Computed values

Within HSE06, the point defect Be_i in diamond cubic silicon (charge +1, spin 1/2, about D3d symmetry, nucleus: Be with 6 Si at 2.29 to 2.30 Å, part of the defect and with the most spin) is found to have a ⁹Be hyperfine eigenvalue with the smallest magnitude of -10 MHz, a principal hyperfine value of Be-9, middle in magnitude of -10 MHz and a largest in absolute value of the three ⁹Be principal hyperfine couplings of -21.8 MHz.